Calculated properties

Al1 Fe2 Zn1 (space group I$\bar{4}$m2), (100) slab, 3.6 Å thick | PBEsol+SOC | net moment: 1.04 μB/atom
cubic perovskite SrFeO$_{3}$ (space group Pm$\bar{3}$m), La at the Sr position, 1 of 7 replaced | hybrid DFT (HSE06) | net spin moment of the cell: 29 μB | largest spin moment on one atom: 3.708 μB
PdAu6Sn (space group P-6m2), Al substituting for Sn, 1 in 6 | DFT (PBEsol) | density of states within about 0.4 eV of the Fermi level: 0.336 states/eV per atom
ordered GaSe$_{0.75}$S$_{0.25}$ (space group Pmn2$_{1}$), neutral Se antisite on the S site, 32-atom supercell, elemental reference states | DFT (LDA) | defect formation energy: 0.38 eV
Cr2 La1 P2 (space group I4/mmm), (101) slab, 10.7 Å thick | PBEsol+DMFT | computed band gap: 0.00 eV
Al1 Cu1 Pt1 Ti1 (space group F$\bar{4}$3m), (110) slab, 8.6 Å thick | mTASK | density of states within about 0.2 eV of the Fermi level: 0.398 states/eV per atom
Hf4TaN4 (space group I4/m), (001) surface, 9.1 Å film | DFT (r2SCAN) | mean distance to the nearest neighbour: 2.179 Å | distance between the film's outermost nuclei: 6.960 Å | shortest distance between two atoms: 2.156 Å
As3 Br1 Hg2 (space group C2/c) | hybrid DFT (HSE06) | computed band gap: 1.48 eV
D88 Zr$_{5}$Si$_{3}$, Ag at the Zr position (8-fold site), 1 of 20 replaced | MS-PBEl | density of states within about 0.4 eV of the Fermi level: 0.537 states/eV per atom
Al9 Nb1 Ti2 (space group I4/mmm) | DFT (r2SCAN) | density of states within about 0.4 eV of the Fermi level: 0.333 states/eV per atom
Ag1 F6 Fr2 Ga1 (space group Fm$\bar{3}$m), neutral native Ag interstitial, supercell size: 30 atoms | DFT (r2SCAN) | largest shift of a host atom: 0.507 Å
N2 Sc1 Y1 (space group R$\bar{3}$m) | hybrid DFT (HSE06) (remark: doubtful: it includes the strain energy of another functional's geometry) | energy of formation: -1.91 eV/atom
Au1 O3 Sc1 (space group Cmmm), neutral Au vacancy defect (site 2 of 2), supercell size: 30 atoms | r2SCAN+D3(BJ) | net spin moment of the cell: 1 μB | largest spin moment on one atom: 0.517 μB
Pd2 Pt1 Se3 Te3 (space group R3), atomically thin sheet, 4 layers thick | rVV10 (remark: doubtful) | work function: 4.71 eV
Ag5 La3 Zn6 (space group C2/m) | hybrid DFT (HSE06) | density of states within about 0.4 eV of the Fermi level: 0.474 states/eV per atom
Al1 B1 Ga1 N3 (space group P2$_{1}$), neutral Ga vacancy defect, supercell size: 36 atoms | hybrid DFT (HSE06) | computed widest gap near the Fermi level: 3.097 eV | computed gap between filled and empty levels: 0.558 eV | net spin moment of the cell: 3 μB | largest spin moment on one atom: 0.529 μB
wurtzite-derived ZnSiN$_{2}$, Mn at the Si position, 1 of 8 replaced | DFT (PBEsol) | substitution energy: 4.03 eV
B1 Co6 Sn2 (space group Fm$\bar{3}$m), (111) slab, 17.2 Å thick | r2SCAN+rVV10 | net moment: 0.76 μB/atom
ScPd6PbGe (space group P-6) | SCAN+rVV10 | energy of formation: -0.52 eV/atom
Al1 Au1 S2 (space group P4$_{2}$/m), (101) slab, 16.7 Å thick | DFT (PBEsol) | surface energy: 0.39 J/m2
Mo4 Pd4 Ti1 V3 (space group I4mm) | SevenNet-0 (machine-learned potential) | energy of formation: -0.27 eV/atom
RuIr (space group I41/amd) | vdW-DF-cx | computed band gap: 0.00 eV
Co1 Nb2, slab model of the (101) surface, roughly 10 Å in thickness, outermost Co sites occupied by Ni | SG4 | density of states within about 0.2 eV of the Fermi level: 1.203 states/eV per atom
Bi2 Rh2 Sr1 (space group P2$_{1}$/m) | WC | density of states within about 0.2 eV of the Fermi level: 0.638 states/eV per atom
Sb3 Sr4 (space group I$\bar{4}$3d), neutral Sb antisite on the Sr site, 28-atom cell, Sr-rich growth conditions | PBEsol+D3(BJ) (remark: doubtful: it includes the strain energy of another functional's geometry) | defect formation energy: 4.38 eV
BiSbV2O8 (space group Pnc2) | MACE-MPA-0 (machine-learned potential) | volume: 13.8 Å³/atom
Cu7 Pt3 (space group C2/m) | hybrid DFT (HSE06) (remark: doubtful: it includes the strain energy of another functional's geometry) | energy of formation: -0.18 eV/atom
2H-YCuO$_{2}$ (space group P6$_{3}$/mmc), (11$\bar{2}$0) slab, 5.3 Å thick | hybrid DFT (HSE06) | ionization energy: 4.63 eV
In1 S2 Se2 Ta2 (space group Cm), neutral Se vacancy defect, supercell size: 35 atoms | vdW-DF-C09 | density of states within about 0.4 eV of the Fermi level: 0.437 states/eV per atom
Au1 Ni1 Pd2 (space group P4/mmm), (110) slab, 5.9 Å thick | HSE12 | largest spin moment on one atom: 1.671 μB
BaCu2In (space group R-3m), (11-20) surface, 6.7 Å film | HISS+SOC | computed band gap: 0.00 eV
Br5 In1 Na4 (space group I4/m), (001) slab, 12.2 Å thick | HISS+SOC | electron affinity: 1.52 eV